We ran DFT (r2SCAN) on Ar migration by the interstitial mechanism in Ge (Fd-3m) (diamond-cubic, charge 0) and found that its energy barrier for three-dimensional migration is 1.26 eV.

We ran r²SCAN+rVV10 with HSE06 band edges on hydrogen at an interstitial site (H<sub>i</sub>) in HgMg<sub>3</sub>Se<sub>4</sub> (No. 215) (growth conditions most conducive to defect formation) and found that its E<sub>form</sub> (E<sub>F</sub> at midgap) is 1.24 eV.

We ran DFT (r2SCAN) on the (10-11) surface of Ca<sub>10</sub>P<sub>6</sub>O<sub>24</sub>Te (No. 147) (O (out of CaO<sub>2</sub>) termination above Ca (out of CaO), O (out of CaO), O, PO, CaO (out of CaO<sub>2</sub>) and PO<sub>2</sub>, from the bulk band edges) and found that its electron affinity is 1.55 eV.

We ran DFT (r2SCAN) on the (111) surface of half-Heusler BiRhZr (Zr termination above Rh) and found that its work function Φ is 3.43 eV.